r²SCAN+rVV10 run on otherwise clean (2×1)-Si(001) with a lone Sb atom right below the active site, reaction H* + H* → H2(g) (recombinative desorption) at the two atoms of one dimer (Si-H and Si-H), slab model with a 2.36 nm² lateral cell finished: transition-state interatomic distance of the H–H bond made in the reaction = 0.98 Å, TS bond length of the shorter of the two Si–H bonds that are cleaved = 1.67 Å, transition-state interatomic distance of the Si–H bond broken in the reaction, larger of two values = 2.06 Å, lower-bound estimate of the transition structure's imaginary frequency = 882 1/cm
r²SCAN+rVV10 run on H-covered Ge(001)-2×1, strained by +1.5% in its plane, reaction H* + H* → H2(g) (recombinative desorption) at neighbouring atoms of two dimers in one row (Ge-H and Ge-H), 2.64 nm² cell finished: transition-state interatomic distance of the H–H bond made in the reaction = 0.95 Å, TS bond length of the shorter of the two Ge–H bonds that are cleaved = 1.93 Å, transition-state interatomic distance of the Ge–H bond broken in the reaction, larger of two values = 1.93 Å, lower-bound estimate of the transition structure's imaginary frequency = 268 1/cm
r²SCAN+rVV10 run on Si(100)-2×1:H, with a single H on every dimer atom, reaction Si-H* + MoCp2H2 → Si-MoH(C5H5)2* + H2 (MoCp2H2 = bis(cyclopentadienyl)dihydridomolybdenum), 1.18 nm² of surface per supercell finished: H-H separation at the saddle point (bond formed in the reaction) = 1.33 Å, Mo–Si separation at the saddle point for the bond that forms = 2.73 Å, dTS(Si–H) of the bond cleaved in the reaction = 1.74 Å, dTS(Mo–H) of the bond cleaved in the reaction = 1.82 Å, minimum possible magnitude of the transition state's imaginary frequency = 499 1/cm
r²SCAN+rVV10 run on 4H-SiC(0001) passivated with hydrogen except at the sites involved, reaction SiH3* + H* → SiH2* + H2(g) (elimination from an adsorbed fragment; the group's H leaves with the other site's H, and its Si atom bonds to that site) at two neighbouring top atoms (Si-SiH3 and Si-H), simulation box cross-sectional area: 0.98 nm2 finished: H-H distance at the transition state (a bond that the reaction forms) = 0.94 Å, Si-Si distance at the transition state (a bond that the reaction forms) = 3.00 Å, Si-H distance at the transition state (a bond that the reaction breaks, shorter of two) = 1.81 Å, Si-H distance at the transition state (a bond that the reaction breaks, longer of two) = 2.21 Å, lower bound on the imaginary barrier frequency ω‡ = 1060 1/cm
r²SCAN+rVV10 run on Si(001)-(2×1):H with one As atom at the nearest non-bonded equivalent top-layer site to the reaction site, reaction H* + H* → H2(g) (recombinative desorption) at neighbouring atoms of two dimers in one row (Si-H and Si-H), As with no H attached, in-plane cell area 2.36 nm2 finished: transition-state interatomic distance of the H–H bond made in the reaction = 0.81 Å, TS bond length of the shorter of the two Si–H bonds that are cleaved = 2.25 Å, transition-state interatomic distance of the Si–H bond broken in the reaction, larger of two values = 2.26 Å, lower-bound estimate of the transition structure's imaginary frequency = 366 1/cm
r²SCAN+rVV10 run on H-covered GaN(0001), strained by +3.0% in its plane, reaction H* + H* → H2(g) (recombinative desorption) at two neighbouring top atoms (Ga-H and Ga-H), 0.75 ML H coverage, 1.11 nm² surface cell finished: transition-state interatomic distance of the H–H bond made in the reaction = 0.78 Å, TS bond length of the shorter of the two Ga–H bonds that are cleaved = 2.40 Å, transition-state interatomic distance of the Ga–H bond broken in the reaction, larger of two values = 2.45 Å, lower-bound estimate of the transition structure's imaginary frequency = 368 1/cm
r²SCAN+rVV10 run on otherwise clean pseudomorphic Si0.5Ge0.5(001)-2×1 on Si (−2.0% in-plane strain), reaction H* + H* → H2(g) (recombinative desorption) at the two atoms of one dimer (Si-H and Ge-H), slab model with a 2.36 nm² lateral cell (remark: one random arrangement of the alloy; other bonds change too; the reference surface relaxed to a lower form; the surface rearranged as it relaxed) finished: transition-state interatomic distance of the H–H bond made in the reaction = 1.06 Å, TS bond length of the Si–H bond that is cleaved = 1.62 Å, TS bond length of the Ge–H bond that is cleaved = 2.10 Å, lower-bound estimate of the transition structure's imaginary frequency = 966 1/cm
r²SCAN+rVV10 run on (0001)-oriented beta-Si3N4 with surface concentrations of 6.0 NH2/nm2 and 6.0 NH/nm2, reaction N-H* + SiH3(NiPr2) → N-SiH2(NiPr2)* + H2 (first ligand exchange), simulation box cross-sectional area: 1.50 nm2 finished: H-H distance at the transition state (a bond that the reaction forms) = 1.17 Å, saddle-point distance R(Si···N) of the bond formed in the reaction = 1.82 Å, TS bond length of the scissile N-H bond = 1.21 Å, TS bond length of the scissile Si-H bond = 1.88 Å, lower bound on the imaginary barrier frequency ω‡ = 1190 1/cm
r²SCAN+rVV10 run on otherwise clean germanium (001)-(2×1) surface, reaction H* + H* → H2(g) (recombinative desorption) at neighbouring atoms of two dimers in one row (Ge-H and Sn-H), slab model with a 2.56 nm² lateral cell finished: transition-state interatomic distance of the H–H bond made in the reaction = 1.13 Å, TS bond length of the Ge–H bond that is cleaved = 1.76 Å, TS bond length of the Sn–H bond that is cleaved = 1.96 Å, lower-bound estimate of the transition structure's imaginary frequency = 1142 1/cm
r²SCAN+rVV10 run on otherwise clean (2×1)-Si(001) with a lone Sn atom right below the active site, reaction H* + H* → H2(g) (recombinative desorption) at neighbouring atoms of two dimers in one row (Si-H and Si-H), slab model with a 2.36 nm² lateral cell finished: transition-state interatomic distance of the H–H bond made in the reaction = 0.86 Å, TS bond length of the shorter of the two Si–H bonds that are cleaved = 1.93 Å, transition-state interatomic distance of the Si–H bond broken in the reaction, larger of two values = 2.06 Å, lower-bound estimate of the transition structure's imaginary frequency = 284 1/cm
r²SCAN+rVV10 run on methylated amorphous SiO2 with 2.8 Si-CH3/nm² and 1.4 OH/nm² (model of SiOCH), reaction O-H* + AlH3(NMe3) → O-AlH2(NMe3)* + H2 (AlH3(NMe3) = trihydrido(trimethylamine)aluminium), 1.45 nm² of surface per supercell (remark: one patch of a glass that a learned potential made; the slab may have a lower form) finished: H-H separation at the saddle point (bond formed in the reaction) = 1.09 Å, Al–O separation at the saddle point for the bond that forms = 2.02 Å, dTS(O–H) of the bond cleaved in the reaction = 1.17 Å, dTS(Al–H) of the bond cleaved in the reaction = 1.77 Å, minimum possible magnitude of the transition state's imaginary frequency = 860 1/cm, ΔE_ZPE of the transition state with respect to the isolated reactants = -0.03 eV
r²SCAN+rVV10 run on H-covered Si(001)-2×1, with one P atom in the nearest like top site that isn't bonded to the site, reaction H* + H* → H2(g) (recombinative desorption) at neighbouring atoms of two dimers in one row (Si-H and Si-H), no H on P, 2.36 nm² cell finished: transition-state interatomic distance of the H–H bond made in the reaction = 0.81 Å, TS bond length of the shorter of the two Si–H bonds that are cleaved = 2.24 Å, transition-state interatomic distance of the Si–H bond broken in the reaction, larger of two values = 2.28 Å, lower-bound estimate of the transition structure's imaginary frequency = 361 1/cm
r²SCAN+rVV10 run on Al0.5Ga0.5As (110) surface, otherwise clean, reaction H* + H* → H2(g) (recombinative desorption) at two bonded surface atoms (Ga-H and As-H), slab model with a 1.36 nm² lateral cell (remark: one random arrangement of the alloy) finished: transition-state interatomic distance of the H–H bond made in the reaction = 1.17 Å, TS bond length of the Ga–H bond that is cleaved = 1.67 Å, TS bond length of the As–H bond that is cleaved = 1.82 Å, lower-bound estimate of the transition structure's imaginary frequency = 1087 1/cm
r²SCAN+rVV10 run on otherwise clean Si(001)-2×1 with one Ga atom substituted at the nearest equivalent top-layer site that is not bonded to the site, reaction H* + H* → H2(g) (recombinative desorption) at neighbouring atoms of two dimers in one row (Si-H and Si-H), slab model with a 2.36 nm² lateral cell (remark: a bare dimer is flat rather than buckled in some state) finished: transition-state interatomic distance of the H–H bond made in the reaction = 0.81 Å, TS bond length of the shorter of the two Si–H bonds that are cleaved = 2.22 Å, transition-state interatomic distance of the Si–H bond broken in the reaction, larger of two values = 2.23 Å, lower-bound estimate of the transition structure's imaginary frequency = 293 1/cm
r²SCAN+rVV10 run on Al0.5Ga0.5N (10-10) surface, otherwise clean, reaction H* + H* → H2(g) (recombinative desorption) at two bonded surface atoms (Ga-H and N-H), slab model with a 1.27 nm² lateral cell (remark: one random arrangement of the alloy) finished: transition-state interatomic distance of the H–H bond made in the reaction = 0.94 Å, TS bond length of the Ga–H bond that is cleaved = 1.87 Å, TS bond length of the N–H bond that is cleaved = 1.57 Å, lower-bound estimate of the transition structure's imaginary frequency = 1185 1/cm
r²SCAN+rVV10 run on H-covered Si0.75Ge0.25(001)-2×1, reaction H* + H* → H2(g) (recombinative desorption) at neighbouring atoms of two dimers in one row (Si-H and Si-H), 2.41 nm² cell (remark: one random arrangement of the alloy) finished: transition-state interatomic distance of the H–H bond made in the reaction = 0.80 Å, TS bond length of the shorter of the two Si–H bonds that are cleaved = 2.29 Å, transition-state interatomic distance of the Si–H bond broken in the reaction, larger of two values = 2.29 Å, lower-bound estimate of the transition structure's imaginary frequency = 325 1/cm
r²SCAN+rVV10 run on OH-terminated amorphous Al2O3 (7.2 OH nm⁻²), reaction O-H* + AsH3 → O-AsH2* + H2, 1.11 nm² of surface per supercell (remark: one patch of a glass that a learned potential made; the slab has a lower form) finished: H-H separation at the saddle point (bond formed in the reaction) = 1.12 Å, As–O separation at the saddle point for the bond that forms = 1.96 Å, dTS(O–H) of the bond cleaved in the reaction = 1.13 Å, dTS(As–H) of the bond cleaved in the reaction = 1.96 Å, minimum possible magnitude of the transition state's imaginary frequency = 610 1/cm
r²SCAN+rVV10 run on H-passivated InP(001) with a 2×2 reconstruction, reaction SiH4(g) + H* → SiH3* + H2(g) (exchange with a surface group; the molecule's H atom bonds to the surface group's H atom, and the rest of the molecule stays on the surface) at a surface P atom, one H per dimer, 1.39 nm² cell finished: transition-state interatomic distance of the H–H bond made in the reaction = 0.92 Å, TS bond length of the Si–H bond that is cleaved = 1.84 Å, TS bond length of the P–H bond that is cleaved = 1.86 Å, lower-bound estimate of the transition structure's imaginary frequency = 503 1/cm
r²SCAN+rVV10 run on a-Si2N2O (NH2: 1.7 nm⁻², OH: 3.4 nm⁻², NH: 3.4 nm⁻²), reaction N-H* + Ge2H6 → N-GeH2(GeH3)* + H2, 1.18 nm² of surface per supercell (remark: one patch of a glass that a learned potential made; the slab has a lower form) finished: H-H separation at the saddle point (bond formed in the reaction) = 1.94 Å, Ge–N separation at the saddle point for the bond that forms = 2.01 Å, dTS(N–H) of the bond cleaved in the reaction = 1.03 Å, dTS(Ge–H) of the bond cleaved in the reaction = 2.24 Å, minimum possible magnitude of the transition state's imaginary frequency = 219 1/cm
r²SCAN+rVV10 run on AlN (11-20) surface, otherwise clean, reaction H* + H* → H2(g) (recombinative desorption) at two bonded surface atoms (Al-H and N-H), slab model with a 1.07 nm² lateral cell finished: transition-state interatomic distance of the H–H bond made in the reaction = 1.03 Å, TS bond length of the Al–H bond that is cleaved = 1.77 Å, TS bond length of the N–H bond that is cleaved = 1.40 Å, lower-bound estimate of the transition structure's imaginary frequency = 1299 1/cm